Computed values

Task: estimate the HSE06 result for interstitial Pt inside the layer in free-standing monolayer 2H-MoTe2 (remark: such sites, shapes and spins missed their lab check).
Answer: Bader charge of the Pt atom (charge 0) -0.71 e, distance from the Pt atom to its nearest neighbour, Te (charge -1) 2.58 Å, Bader charge of the Pt atom (charge -1) -0.70 e, distance from the Pt atom to its nearest neighbour, Te (charge -2) 2.58 Å and Bader charge of the Pt atom (charge -2) -0.69 e

Task: estimate the PBEsol on HSE06 geometries result for a defect pair of a Lu-on-Hf substitution and a Sn-on-Hf substitution (LuHf–SnHf) in baddeleyite-type HfO2 (charge +1, spin 1, about C1 symmetry, nucleus: O with 1 Sn at 2.01 Å, 1 Hf at 2.10 Å, 1 O at 2.26 Å and 1 Lu at 2.38 Å, 2.98 Å from the atom with the most spin).
Answer: isotropic ¹⁷O hyperfine coupling a -12.0 MHz, axial ¹⁷O hyperfine coupling b (A∥ = a + 2b) -24.0 MHz, quadrupole coupling eQVzz/h of ¹⁷O 5.66 MHz and net spin on the atom (in its Voronoi cell) 0.343 electrons

Q: What does LAK on r²SCAN geometries give for an O atom (bonded to 2 In and 2 Zn; 3.40 Å from the defect) at interstitial H (charge -1; as a hydroxyl; nearest metals Zn at 2.3 Å, Zn at 2.4 Å, In at 2.5 Å, Zn at 2.7 Å and Ga at 2.8 Å) in In-Ga-Zn oxide (amorphous, 5:1:3 metal atomic ratio) (remark: such values missed their lab check; a learned potential made the glass; the structure isn't a minimum in HSE06; it may ionize in a larger cell; metals trap two of the electrons, and in HSE06 such forms are almost never as stable as charge +1; includes a lasting rearrangement of the glass)?
A: The quadrupole coupling C_Q of ¹⁷O is 2.39 MHz.

Q: What does optB88-vdW on rev-vdW-DF2 geometries give for an ordered monolayer of the phosphonic acid C12H27O3P (R-PO(OH)2 → RPO3H* + ½ H2, R = dodecyl) on pristine (110) face of RuAl (surface density 3.19 molecules per nm², 2 in each cell) (remark: not checked against measurements; r2SCAN+rVV10's magnetism here may be an artefact; noisy by about 0.05 eV)?
A: The work function of the uncoated surface is 4.92 eV.

Task: estimate the optB88-vdW//rev-vdW-DF2 result for HCl on the Si-terminated PtSi(011) surface (axes b < a < c) with a precoverage of 10.1 F per nm² (in-plane cell area 1.58 nm²) (remark: the same calculation in rev-vdW-DF2 missed its lab check on clean surfaces; the surface itself rearranges; the layer rearranges into a lower form than its reference; an adsorbed state may be short-lived; the layer has a lower arrangement that the search missed; may include a further rebuilding of the surface).
Answer: adsorption energy (negative if bound) -0.18 eV and change in adsorption energy from the clean surface (positive if weaker) 0.10 eV

Task: estimate the RPBE result for TiAl (P4/mmm) (CuAu-type (L1₀), relaxed shear in the (001)[110] slip system) (remark: past the first instability in r2SCAN).
Answer: true shear stress (at 21% shear strain) 15.1 GPa, true shear stress (at 24.5% shear strain) 15.3 GPa and true shear stress (at 28% shear strain) 14.8 GPa

Q: What does r²SCAN + one-dimensional multiphonon theory with HSE06 coupling give for Zr on Si's site next to interstitial H in alpha-quartz SiO2 (P3221) (net spin 1 μB at charge 0 and 0 μB at charge -1, in a metastable form at charge 0) (remark: one charge is never the lowest (negative U); one vibration describes it poorly; depends on where the coupling is taken; such values missed their lab check badly, and real capture can be far faster)?
A: The direct multiphonon capture cross-section at 300 K (electron capture at charge 0) is 4.4e-14 cm².

Q: What does r²SCAN+rVV10//rev-vdW-DF2 give for Al(CH3)2 adsorbed on Al-terminated θ-CuAl2(001) precovered with 1.1 iPr-amd per nm² (1.83 nm² cell, iPr-amd: N,N'-diisopropylacetamidinate) (remark: the same calculation in rev-vdW-DF2 missed its lab check on clean surfaces)?
A: The formation energy (against Al(s), CH4(g) and H2(g)) is 0.82 eV.

Task: estimate the r²SCAN+rVV10//rev-vdW-DF2 result for CH3C(O)2CHC(CH3)O* dissociation to acac* and O* on Ir(100) (acac: acetylacetonate) (remark: the same calculation in rev-vdW-DF2 missed its lab check).
Answer: activation barrier from the adsorbed reactant 0.17 eV

Q: What does PBEsol give for the band of the C-H stretch of CH3 bonded to two Si (the 2nd highest in wavenumber of 3 such; one mode per cell) at the reacting site after the step SiMe3(NMe2) → SiMe3* + NMe2* on clean (0001) surface of the β polymorph of Si3N4 (in-plane cell area of 1.5 nm²) (remark: the product may have lower forms)?
A: The mean length of the stretching bonds is 1.116 Å.

Task: estimate the r²SCAN molecular dynamics result for the recoil ejection of AlF from the surface of initially bare Al(100), then modified (added F: 3.1 per nm²) (kick along the outward normal to the group AlF as a whole, which has 3 Al-F bonds to the surface and whose Al lies 1.62 Å below the highest atom, 1.27 nm² cell at 0 K) (remark: this method missed its lab check on differences between elements' cohesive energies; the threshold for a recoil of one of its atoms alone could be quite different).
Answer: threshold recoil energy (at which the Al leaves as AlF3) 8.44 eV

Task: estimate the r²SCAN result for Al on Zr's site next to N on O's site in monoclinic ZrO2 (P21/c) (in its lowest form at each charge) (remark: not checked against measurements).
Answer: relaxation volume (charge +2, Fermi level at the valence band top) -2.1 Å³, relaxation volume (charge +2, Fermi level at the conduction band bottom) -1.9 Å³, slope of the formation energy with tensile biaxial strain in the (001) plane (charge +2, Fermi level at the valence band top) -52 meV/% and slope of the formation energy with tensile strain under uniaxial stress along [100] (charge +2, Fermi level at the valence band top) -24 meV/%

Task: estimate the RPBE//rev-vdW-DF2 result for CH2CHCHCH2(ads) → CH2CHCHCH(ads) + H(ads) on HfN(100) with mixed Hf/N termination (remark: not checked against measurements).
Answer: reaction energy (each species adsorbed separately) 0.85 eV

Task: estimate the ωB97M-V/SMD//B3LYP-D4 with no outer waters result for the aqueous conversion of [Ba(C6H6O7)(H2O)8] (distorted bicapped square antiprismatic, singlet, ligand bound by 1 alcohol OH and 1 carboxyl O, protonated at carboxyl O and coordinated alcohol O) to [Ba(C6H6O7)(H2O)7] (capped square antiprismatic, singlet, ligand bound by 2 carboxyl O, protonated at alcohol O and carboxyl O) (balanced by liquid water; ligand, in any protonation state: citrate) (remark: not checked against measurements).
Answer: standard Gibbs energy change at 25 °C -19.9 kJ/mol

Task: estimate the r²SCAN result for an O atom (bonded to 2 In and 1 Ga; 2.89 Å from the defect) at an O vacancy holding two H (charge 0; as two H on metals; the missing O was bonded to 4 In; nearest metals In at 2.2 Å, In at 2.2 Å, In at 2.3 Å, In at 2.4 Å and Ga at 3.7 Å) in amorphous In-Ga oxide (In:Ga = 2:1) (remark: such values missed their lab check; a learned potential made the glass).
Answer: quadrupole coupling C_Q of ¹⁷O 5.08 MHz and field-gradient asymmetry η 0.28

Task: estimate the rev-vdW-DF2//r²SCAN+rVV10 result for the reaction H2O(g) → O(surface) + H2(g) on diamond(100)-(2×1), with one H on each dimer atom, after adsorbing 15.8 O per nm² (1.01 nm² cell) (remark: r2SCAN+rVV10 missed its lab check on metals).
Answer: mean reaction energy (from zero up to this coverage) 0.75 eV

Q: What does r²SCAN with HSE06 band edges give for Re on Hf's site in HfZrO4 (Cmmm) (remark: spin-orbit coupling matters here, and is left out; less sure for a partly filled d or f shell; the host's gap may be too narrow)?
A: The transition level above valence band (+3/+2) is 1.66 eV, the transition level below conduction band (+3/+2) is 3.64 eV, the transition level above valence band (+2/+1) is 2.21 eV, the transition level below conduction band (+2/+1) is 3.09 eV, the transition level above valence band (+1/0) is 2.47 eV and the transition level below conduction band (+1/0) is 2.83 eV.

Q: What does HISS give for a defect pair of a N-on-O substitution and an interstitial H atom (N_O–H_i) in InGaZnO4 (P2/m) (cation-ordered model, O sublattice site surrounded by 2 Ga + 2 Zn at 2.03 Å on average, spin moment 1 μB at charge +1 and 0 μB at charge 0, higher-energy local minimum at charge 0) (remark: one charge is never the lowest (negative U); the pair isn't bound at some charges; such values missed their lab check)?
A: The emission width at 0 K (hole capture at charge 0) is 0.42 eV.

Task: estimate the PBE0-D3(BJ)/SMD//B3LYP-D4 result for Ge–H bond cleavage in the germanium cluster model Ge(GeH3)3-H by NH2O⁻ in aqueous solution (1 M etchant, +3 explicit H2O, direct reaction, no adduct formed) (remark: this method missed its lab check; the change with temperature is unreliable; ωB97M-V's barriers for Ge and SiGe are far above those from measured etch rates).
Answer: log10 of the Eyring rate per bond in s⁻¹ (80 °C, 1 mol/L of etchant) -6.4

Task: estimate the TASK result for an O vacancy with added 2 F near the interface of SiO2 on Si0.5Ge0.5(001) strained to Si (at a depth of 0.3 Å in the Si0.5Ge0.5 from interface 1) (remark: one site in one model; one charge is only metastable; the same calculation in HSE06 missed its lab check).
Answer: transition level above valence band of Si0.5Ge0.5 (+2/+1) -0.44 eV, transition level above valence band of Si0.5Ge0.5 (+2/0) -1.07 eV and transition level above valence band of Si0.5Ge0.5 (+1/0) -1.69 eV

Task: estimate the optB88-vdW//rev-vdW-DF2 result for CFO* → CF* + O* on Pt(111) (remark: not checked against measurements).
Answer: reaction energy (each species adsorbed separately) 0.56 eV

Task: estimate the RPBE ΔSCF on r²SCAN+rVV10 geometries result for a B atom (in B2H5; bonded to 4 H and B) of the adsorbed product of the step B2H6 → H* + B2H5* (B2H6 dissociates at its B-H bond) on pristine W(110) (adsorption density 0.88 nm⁻²) (remark: its lab check passed, but had no case like this; the product may have lower forms).
Answer: core-level B 1s binding energy (from the Fermi level, calibrated to one measured line) 188.75 eV

Task: estimate the HSE06 result for a Pd-on-Al substitution (PdAl) in ordered AlSb0.75As0.25 (P-43m) (chemically ordered alloy).
Answer: highest stable charge 1 e

Task: estimate the r²SCAN result for an additional Cl atom in a-TiSi (one cell, deepest site, nearby atoms: Ti (2.40, 2.43, 2.44, 2.51, 2.70 Å)) (remark: a most stable site has a host atom moved to another place, and a lower one may have been missed; a learned potential made the glass).
Answer: vibrational frequency of Cl in the fixed host (lowest of three modes) 260 cm⁻¹, vibrational frequency of Cl in the fixed host (middle of three modes) 274 cm⁻¹ and vibrational frequency of Cl in the fixed host (highest of three modes) 299 cm⁻¹